mBEEF run on SrAg2S2 (strontium silver sulfide) (I41/amd) (remark: doubtful: it includes the strain energy of another functional's geometry) finished: energy of formation = -1.1 eV per atom
DFT-r2SCAN run on Nb-Au-Zn compound NbAu3Zn2 (P4/mmm) finished: energy of formation = -0.2 eV per atom
r²SCAN+rVV10 run on ordered Hf0.75Zr0.25S1.25Te0.75 (P3m1) finished: energy of formation = -1.5 eV per atom
DFT-PBEsol run on RuGaF6 (R-3) finished: energy of formation = -2.0 eV per atom